Simulation summary

Task: estimate the N12 result for NiSnSb (No. 216).
Answer: heat of formation -0.23 eV atom⁻¹

Task: estimate the PBEsol result for SnZrCl6 (R-3).
Answer: heat of formation -1.56 eV atom⁻¹

Q: What does r2SCAN give for Sr2TiPbO6 (No. 225)?
A: The heat of formation is -2.63 eV atom⁻¹.

Task: estimate the LDA result for Rb2ZnSe2 (No. 72).
Answer: heat of formation -1.05 eV atom⁻¹

Q: What does vdW-DF-cx give for In4TeSeS2 (No. 160) (remark: doubtful: it includes the strain energy of another functional's geometry)?
A: The heat of formation is -0.45 eV atom⁻¹.

Q: What does HSE06 give for SrCaAg2Ga2 (No. 164)?
A: The heat of formation is -0.35 eV atom⁻¹.

Q: What does r2SCAN+SOC give for Na3La3S3Te2Se (No. 8)?
A: The heat of formation is -1.95 eV atom⁻¹.

Q: What does LDA give for YZn2GaAl (No. 44)?
A: The heat of formation is -0.50 eV atom⁻¹.

Task: estimate the PBEsol result for TlCdRhCl6 (P312).
Answer: heat of formation -0.92 eV atom⁻¹

Q: What does vdW-DF-C09 give for Ba2LaVO6 (No. 225) (remark: doubtful: it includes the strain energy of another functional's geometry)?
A: The heat of formation is -3.18 eV atom⁻¹.

Task: estimate the PET-OMAD-S (machine-learned potential) result for Cd4HgSTe4 (No. 160).
Answer: heat of formation -0.35 eV atom⁻¹

Task: estimate the r2SCAN result for PbSc2SnO6 (No. 146).
Answer: heat of formation -2.65 eV atom⁻¹

Task: estimate the rev-vdW-DF2 result for HfSn3S3Se5 (P3m1) (remark: doubtful: it includes the strain energy of another functional's geometry).
Answer: heat of formation -0.64 eV atom⁻¹

Task: estimate the optB86b-vdW result for In5AlSb6 (No. 115) (remark: doubtful: it includes the strain energy of another functional's geometry).
Answer: heat of formation -0.06 eV atom⁻¹

Q: What does r2SCAN give for Ga2Al2N3P (No. 35)?
A: The heat of formation is -0.79 eV atom⁻¹.

Q: What does PBEsol give for TiRuNiAl (No. 216)?
A: The heat of formation is -0.67 eV atom⁻¹.